formula, symmetry, case, method, remark, result
hexagonal In₃Ga₄Ge₂ (indium gallium germanide), "P6̄2m, No. 189", "(101̄0) surface, 6.3 Å thick layer", DFT-PBEsol, doubtful, vacuum work function 4.13 eV
α-lithium oxide, -, "H incorporated on the O sublattice (H_O), 1 of 16 replaced", WC, -, net spin magnetisation per cell 0.926 μ_B; maximum local spin moment 0.015 μ_B
orthorhombic Rh-Co-Ni-Al compound RhCo₃Ni₂Al₆, "Fmmm, No. 69", "Pd incorporated on the Ni sublattice (Pd_Ni), 1 of 4 replaced", DFT-PBEsol, doubtful, spin polarisation near the Fermi level -0.56 %; net spin magnetisation per cell 1.875 μ_B
monoclinic AgBrCl, "Cm, No. 8", "free-standing 2D crystal, 4 layers thick", HSE06+D3(BJ), -, computed bandgap energy 0.00 eV
orthorhombic La₅Sn₂Ge (lanthanum tin germanide), "Pbam, No. 55", "(010) surface, 19.0 Å thick layer", DFT-PBEsol, -, vacuum work function 2.74 eV
Na5BrI4, I4/mmm, "Se substituting for I (site 2 of 2), 1 in 12", DFT-HSE06, -, computed widest DOS gap near the Fermi level EF 2.870 eV; computed HOMO-LUMO gap 1.428 eV; net spin magnetisation per cell 1 μ_B; maximum local spin moment 0.721 μ_B
Al2AsSb, P3m1, -, DFT-PBEsol, -, computed bandgap energy 0.47 eV
ZrTeS4, C2/m, "sheet, 2 layers", r²SCAN+D3(BJ), -, harmonic average of the effective mass of holes over crystal directions 0.268 m0